Simulation summary

crystal, symmetry, functional, result
Pt₉SbTi₂, #123, r2SCAN meta-GGA, mean Bader charge (Ti) 1.71 e; mean Bader charge (Pt) -0.48 e; mean Bader charge (Sb) 0.90 e
orthorhombic perovskite NbO₃Sr, -, r2SCAN meta-GGA, mean Bader charge (Sr) 1.62 e; mean Bader charge (Nb) 2.48 e; mean Bader charge (O) -1.37 e
Gd₆IrO₁₂, #148, r2SCAN meta-GGA, mean Bader charge (Gd) 2.15 e; mean Bader charge (Ir) 2.29 e; mean Bader charge (O) -1.27 e
BiPtSe, #198, r2SCAN meta-GGA, mean Bader charge (Bi) 0.83 e; mean Bader charge (Pt) -0.42 e; mean Bader charge (Se) -0.41 e
AlBO₃, #62, r2SCAN meta-GGA, mean Bader charge (Al) 2.61 e; mean Bader charge (B) 2.44 e; mean Bader charge (O) -1.68 e
Al₃Ni₄Si, #146, r2SCAN meta-GGA, mean Bader charge (Ni) -1.48 e; mean Bader charge (Al) 1.95 e; mean Bader charge (Si) 0.07 e
BiPdPt, #12, r2SCAN meta-GGA, mean Bader charge (Pd) -0.17 e; mean Bader charge (Pt) -0.46 e; mean Bader charge (Bi) 0.63 e
BaSr2In2As4, C2/m, r2SCAN+rVV10, mean Bader charge (Ba) 1.26 e; mean Bader charge (Sr) 1.46 e; mean Bader charge (In) 0.55 e; mean Bader charge (As) -1.32 e